Calculated properties

According to r2SCAN+SOC, Ti substituting for Nb in tetragonal Nb2PdSi2 (space group P4/mbm) (1 out of 12) (remark: doubtful: it includes the strain energy of another functional's geometry) has a substitutional energy of -0.50 eV. According to PET-OMat-S (machine-learned potential), Sc substituting for Zr in tetragonal CaZrMn4Si4 (space group P4/mmm) (1 out of 4) has a substitutional energy of 0.10 eV. At the HSE06 level, Ga substituting for Al (next to 11 Mo and 1 Nb) in NbMo11Al4 (space group Amm2) (1 in 8) shows a substitutional energy of 0.23 eV. According to r2SCAN, Bi substituting for Se in tetragonal ZnGa2Se4 (space group P-42m) (1 out of 16) has a substitutional energy of 2.27 eV. At the r2SCAN+rVV10 level, Cu substituting for Fe (site 2 of 3) in orthorhombic Fe3Pt4Ni (space group Pmma) (1 out of 12) (remark: doubtful: it includes the strain energy of another functional's geometry) shows a substitutional energy of 0.17 eV. According to r2SCAN+rVV10, Ta substituting for Sr (site 1 of 2) in Sr3Fe2CoO9 (space group P-3m1) (1 in 9) has a substitutional energy of 1.50 eV. At the r2SCAN level, Pb substituting for In in cubic MnRh2In (space group Fm-3m) (1 out of 8) (remark: not the ground state) shows a substitutional energy of 0.63 eV. According to HSE06, Y substituting for Ba in Ba4BiSe2 (space group I41/amd) (1 in 16) has a substitutional energy of 1.15 eV. According to AM05, Cu substituting for Ni in Ru3IrNiAl5 (space group P4mm) (1 in 4) (remark: doubtful: it includes the strain energy of another functional's geometry) has a substitutional energy of 0.65 eV. At the HSE06 level, Si substituting for Al in rhombohedral Ta2NiAl3 (space group R-3m) (1 out of 12) shows a substitutional energy of -0.50 eV. According to PBEsol, H substituting for O (site 7 of 9) in triclinic SrSiO3 (space group P-1) (1 out of 18) has a substitutional energy of 6.72 eV. According to r2SCAN, Si substituting for In (site 1 of 2) in super-Cmcm InSb (1 out of 12) (remark: doubtful) has a substitutional energy of 1.14 eV. At the r2SCAN level, Ti substituting for vanadium in tetragonal VNi2Si3 (space group P-4m2) (1 out of 4) shows a substitutional energy of -1.06 eV. According to HSE06, Re substituting for W (next to 8 W) in cubic W3Mo (space group Fm-3m) (1 out of 24) has a substitutional energy of -0.06 eV. According to HSE06, Zn substituting for Ni (site 4 of 4) in RhCoNi4Al6 (space group Pmm2) (1 in 8) (remark: doubtful) has a substitutional energy of 1.89 eV. At the OFR2 level, La substituting for Sr in SrCa2Cu2 (space group P4/mbm) (1 in 6) (remark: doubtful: it includes the strain energy of another functional's geometry) shows a substitutional energy of -0.20 eV.